Simulation summary

Within r2SCAN, Rh$_2$GdB$_2$C [No. 139] is found to have an unscreened intraband plasma energy of 4.63 eV, a smallest principal value of unscreened ħω_p of 4.18 eV, a ħω of the lowest plasmon of 14.74 eV, a solar absorptivity of the opaque material of 45 %, a luminous transmittance of a 10 nm thick film of 24 % and a spectral width of the hyperbolic regime of 0.00 eV.
Within r2SCAN, CoSe5 [P2/m] is found to have an unscreened intraband plasma energy of 3.19 eV, a smallest principal value of unscreened ħω_p of 1.52 eV, a ħω of the lowest plasmon of 6.57 eV, a solar absorptivity of the opaque material of 49 %, a luminous transmittance of a 10 nm thick film of 22 % and a spectral width of the hyperbolic regime of 0.14 eV.
Within r2SCAN, La2RhIrB2N2 [P-4m2] is found to have an unscreened intraband plasma energy of 3.68 eV, a smallest principal value of unscreened ħω_p of 3.50 eV, a ħω of the lowest plasmon of 12.42 eV, a solar absorptivity of the opaque material of 58 %, a luminous transmittance of a 10 nm thick film of 31 % and a spectral width of the hyperbolic regime of 0.00 eV.
Within r2SCAN, Hf6CoGe2 [P-62m] is found to have an unscreened intraband plasma energy of 3.56 eV, a smallest principal value of unscreened ħω_p of 2.28 eV, a ħω of the lowest plasmon of 18.45 eV, a solar absorptivity of the opaque material of 44 %, a luminous transmittance of a 10 nm thick film of 25 % and a spectral width of the hyperbolic regime of 0.00 eV.
AgPd$_8$Ba$_3$ [No. 160] was studied in r2SCAN, where its unscreened intraband plasma energy equals 2.58 eV, its smallest principal value of unscreened ħω_p equals 2.37 eV, its ħω of the lowest plasmon equals 8.72 eV, its solar absorptivity of the opaque material equals 51 %, its luminous transmittance of a 10 nm thick film equals 26 % and its spectral width of the hyperbolic regime equals 0.00 eV.
Al$_3$Ag$_3$Ca [No. 11] was studied in r2SCAN, where its unscreened intraband plasma energy equals 5.05 eV, its smallest principal value of unscreened ħω_p equals 4.37 eV, its ħω of the lowest plasmon equals 11.80 eV, its localized surface plasmon resonance quality factor −ε$_1$/ε$_2$ at 633 nm equals 0.23, its solar absorptivity of the opaque material equals 32 % and its luminous transmittance of a 10 nm thick film equals 16 %.
ZnPt$_4$Ba$_2$Sb$_3$ [No. 115] was studied in r2SCAN, where its unscreened intraband plasma energy equals 4.07 eV, its smallest principal value of unscreened ħω_p equals 3.27 eV, its ħω of the lowest plasmon equals 12.14 eV, its solar absorptivity of the opaque material equals 46 %, its luminous transmittance of a 10 nm thick film equals 32 % and its spectral width of the hyperbolic regime equals 0.00 eV.
Within r2SCAN, RhTi$_6$As$_2$ [No. 189] is found to have an unscreened intraband plasma energy of 3.26 eV, a smallest principal value of unscreened ħω_p of 2.16 eV, a ħω of the lowest plasmon of 9.61 eV, a localized surface plasmon resonance quality factor −ε$_1$/ε$_2$ at 633 nm of 0.13, a solar absorptivity of the opaque material of 41 % and a luminous transmittance of a 10 nm thick film of 23 %.
Within r2SCAN, ZnAu$_3$ [No. 142] is found to have an unscreened intraband plasma energy of 4.83 eV, a localized surface plasmon resonance quality factor −ε$_1$/ε$_2$ at 633 nm of 2.0, a solar absorptivity of the opaque material of 22 %, a luminous transmittance of a 10 nm thick film of 36 %, a spectral width of the hyperbolic regime of 0.00 eV and a mean imaginary dielectric constant ε₂ due to interband transitions at wavelengths of 800 to 2500 nm of 75.
Within r2SCAN, CuSmP$_2$ [No. 139] is found to have an unscreened intraband plasma energy of 4.97 eV, a smallest principal value of unscreened ħω_p of 1.29 eV, a ħω of the lowest plasmon of 17.26 eV, a solar absorptivity of the opaque material of 48 %, a luminous transmittance of a 10 nm thick film of 35 % and a spectral width of the hyperbolic regime of 0.45 eV.
Ni$_2$MgY$_6$ [No. 71] was studied in r2SCAN, where its unscreened intraband plasma energy equals 1.59 eV, its smallest principal value of unscreened ħω_p equals 1.50 eV, its ħω of the lowest plasmon equals 12.23 eV, its localized surface plasmon resonance quality factor −ε$_1$/ε$_2$ at 633 nm equals 0.27, its solar absorptivity of the opaque material equals 42 % and its luminous transmittance of a 10 nm thick film equals 30 %.
SnAl$_2$Ga$_2$ [No. 139] was studied in r2SCAN, where its unscreened intraband plasma energy equals 7.15 eV, its smallest principal value of unscreened ħω_p equals 6.01 eV, its ħω of the lowest plasmon equals 14.14 eV, its localized surface plasmon resonance quality factor −ε$_1$/ε$_2$ at 633 nm equals 0.70, its solar absorptivity of the opaque material equals 20 % and its luminous transmittance of a 10 nm thick film equals 7 %.